With DFT (r2SCAN), we obtain for Ba2AgPuO6 (space group C2/m) an E(VB) − E(VB−1) in the spin channel of the valence-band maximum of 0.04 eV. With DFT (r2SCAN), we obtain for Sr3Cu3(PO4)4 (space group C2/c) an E(VB) − E(VB−1) in the spin channel of the valence-band maximum of 0.00 eV. Calculations on NiVO3 (space group P-1) with r2SCAN+U yield an E(VB) − E(VB−1) in the spin channel of the valence-band maximum of 0.20 eV. With DFT (r2SCAN), we obtain for RaLa2FeS5 (space group I4/mcm) an E(VB) − E(VB−1) in the spin channel of the valence-band maximum of 0.06 eV.